First-principles data

Formula, Space group, Case, Theory, Remark, Result, measured
Ba₃P₄, "Fdd2, orthorhombic", "(010) face, 4.6 Å film", HSE06@PBE, -, calculated minimum direct energy gap 1.784 eV, -
BPC₂, "P222₁, orthorhombic", "(110) face, 14.3 Å film", vdW-DF-cx, -, CBM depth below vacuum 4.70 eV, -
GeSi2N4, P21/m, "O substituting for N (site 3 of 4), 1 in 16", MACE-MPA-0 (machine-learned potential), -, substitutional energy -1.68 eV, -
CSi₃, "R3m, rhombohedral", "Sb dopant on a C site, 1 in 7", DFT-PBE, doubtful: it includes the strain energy of another functional's geometry, substitutional energy 0.08 eV, -
4H hexagonal elemental silver, -, "(0001) face, 4.7 Å film", PBE+SOC, -, calculated E_gap 0.00 eV, "bulk Ag (phase not stated): band gap = 0 eV (a metal, no gap)"
diamond cubic Si, Fd-3m, "Al substituting for Si, 1.85% Al", DFT-PBEsol, -, lattice constant a 5.451 angstrom; average of the 4 shortest interatomic distances from the doping site 2.416 angstrom; atomic volume change ΔΩ/Ω_0 0.557 %, -
SnHfSi₂O₈, "I4̄m2, tetragonal", "neutral Si vacancy (site 2 of 2), 36-atom cell, from the pure elements", MACE-MPA-0+D3(BJ) (machine-learned potential), -, defect formation energy 14.29 eV, -
CoAgAl2, -, "(110) film, about 8 Å thick (on the ordered crystal's own axes), with Sn for the outermost Al", DFT-PBE, -, E_vac − E_F 4.17 eV, -